DFT results

crystal, space group, method, result
Ca8Au2Al, C2/m, DFT (r2SCAN), worst-axis ρ0λ 37.9 ×10⁻¹⁶ Ω m²
Sr2LaTe3, P-3m1, r2SCAN+rVV10, worst-axis ρ0λ 154 ×10⁻¹⁶ Ω m²
La6CoRhIn2, P-1, DFT (r2SCAN), worst-axis ρ0λ 26.3 ×10⁻¹⁶ Ω m²
BaPd2In2, I4/mmm, DFT (r2SCAN), worst-axis ρ0λ 22.9 ×10⁻¹⁶ Ω m²
LaPd5Sn, P4/mmm, DFT (r2SCAN), worst-axis ρ0λ 33.8 ×10⁻¹⁶ Ω m²
hexagonal Mn3Ge, P6_3/mmc, DFT (r2SCAN), worst-axis ρ0λ 17.2 ×10⁻¹⁶ Ω m²; current spin polarization -27 %
AcPt2Pb, Pmma, DFT (r2SCAN), worst-axis ρ0λ 41.8 ×10⁻¹⁶ Ω m²
Mg5Ag4Au, P4/mmm, DFT (r2SCAN), worst-axis ρ0λ 11.0 ×10⁻¹⁶ Ω m²
CaZrFe2Si2C, Cm, DFT (r2SCAN), worst-axis ρ0λ 79.1 ×10⁻¹⁶ Ω m²
Ag6Au2Al, C2/m, DFT (r2SCAN), worst-axis ρ0λ 13.4 ×10⁻¹⁶ Ω m²
Ba3Ag2In, Cmmm, DFT (r2SCAN), worst-axis ρ0λ 33.5 ×10⁻¹⁶ Ω m²
Sm3Os2O10, P-1, DFT (r2SCAN), worst-axis ρ0λ 240 ×10⁻¹⁶ Ω m²